Computed values

Calculations on Ta on the Sc site in Sc2Pd4ZnIn in R-3m (1 of 8 replaced) with r2SCAN-L (remark: doubtful: it includes the strain energy of another functional's geometry) yield a substitution energy of 1.91 eV.
With r2SCAN+D3(BJ), we obtain for Cd substituting for Ga (site 2 of 2) in hexagonal Ga2S3 in P61 (1 in 12) a substitution energy of 1.29 eV.
Calculations on Fe substituting for Cu in Hf4RhCu in P4/mmm (1 in 4) with DFT-r2SCAN yield a substitution energy of 0.73 eV.
Calculations on Sb substituting for Si in MgCu2SiS2Se2 in Fmm2 (1 in 4) with DFT-HSE06 (remark: doubtful: it includes the strain energy of another functional's geometry) yield a substitution energy of 2.49 eV.
Calculations on Sb on the Se site (site 2 of 3) in PdNb2Se6 in C2/m (1 of 30 replaced) with r2SCAN+D3(BJ) yield a substitution energy of 1.75 eV.
With SevenNet-l3i5 (machine-learned potential), we obtain for N on the O site in Sr2TiOsO6 in Fm-3m (1 of 18 replaced) a substitution energy of 3.11 eV.
Calculations on Cd on the In site in InGaAl2Sb4 in I-4 (1 of 5 replaced) with BEEF-vdW (remark: doubtful: it includes the strain energy of another functional's geometry) yield a substitution energy of 0.46 eV.
Calculations on B on the Al site (site 3 of 3) in In4GaAl3N8 in P3m1 (1 of 9 replaced) with PET-OMat-S (machine-learned potential) yield a substitution energy of 3.32 eV.
Calculations on Al on the Hg site in MgCdHgTe3 in Cm (1 of 6 replaced) with PET-OMAD-S (machine-learned potential) yield a substitution energy of -0.42 eV.
Calculations on I substituting for Br (next to 2 Lu) in a sheet of LuScS2Br2 (1 in 12) with DFT-r2SCAN yield a substitution energy of 0.64 eV.
With DFT (LDA), we obtain for I on the Se site in Cu2HgSiSe2Te2 in C2 (1 of 8 replaced) (remark: doubtful: it includes the strain energy of another functional's geometry) a substitution energy of 0.80 eV.
With MACE-MPA-0 (machine-learned potential), we obtain for C on the N site in Zr3SnN in Cmcm (1 of 6 replaced) a substitution energy of 1.55 eV.
With DFT-PBEsol, we obtain for Sn on the Ge site (6-fold site) in Al6Ge5 in R-3c (1 of 20 replaced) a substitution energy of 0.36 eV.
With DFT-HSE06, we obtain for W on the Lu site in zircon LuVO4 (1 of 6 replaced) a substitution energy of 7.46 eV.
With vdW-DF-C09, we obtain for Zn on the Al site (10-fold site) in tau4-FeAl3Si2 in Pbcn (1 of 12 replaced) (remark: doubtful: it includes the strain energy of another functional's geometry) a substitution energy of 0.32 eV.
Calculations on Ti on the W site in Co2WSi2 in I4/mmm (1 of 5 replaced) with DFT-PBEsol yield a substitution energy of -2.55 eV.
Calculations on Zr on the Sc site in ScIn in P4/mmm (1 of 16 replaced) with vdW-DF-cx (remark: doubtful: it includes the strain energy of another functional's geometry) yield a substitution energy of 0.32 eV.
Calculations on Pb on the Cu site in Ba2Cu2SSe2 in C2/m (1 of 8 replaced) with r2SCAN+rVV10 (remark: doubtful: it includes the strain energy of another functional's geometry) yield a substitution energy of 1.13 eV.
Calculations on Hg on the Ga site (site 1 of 3) in Ga5AlN6 in Pmm2 (1 of 20 replaced) with PET-OMat-S (machine-learned potential) yield a substitution energy of 4.58 eV.
Calculations on Cd substituting for Ti in Ti3InN in R-3m (1 in 21) with MACE-MPA-0+D3(BJ) (machine-learned potential) yield a substitution energy of 2.46 eV.
Calculations on Cl on the S site (site 3 of 3) in TiSn3S7Se in R3m (1 of 14 replaced) with optB86b-vdW (remark: doubtful: it includes the strain energy of another functional's geometry) yield a substitution energy of -0.82 eV.
Calculations on C on the N site (site 1 of 5) in Ga8N5P3 in P3m1 (1 of 15 replaced) with DFT-r2SCAN yield a substitution energy of 1.69 eV.
With DFT-PBEsol, we obtain for Pb on the Mo site (site 2 of 2) in Zn3Mo2O9 in P2_1/m (1 of 4 replaced) (remark: doubtful) a substitution energy of 9.06 eV.
With DFT-r2SCAN, we obtain for Mn on the W site in BaW2O6 in C2/m (1 of 8 replaced) a substitution energy of -0.45 eV.